Computed values

4H-SiC, $\mathrm{Ag_{Si}}$ center, 4H polytype, charge +1, spin 1, on the hexagonal site of Si, about C1 symmetry, nucleus: Si with 4 C at 1.85 to 1.88 Å, 1.85 Å from the atom with the most spin | hybrid DFT (HSE06) (remark: the isotropic part lacks core polarization) | Fermi-contact hyperfine coupling a for silicon-29: 10.7 MHz | anisotropic ²⁹Si hyperfine constant b (A∥ = a + 2b): 0.19 MHz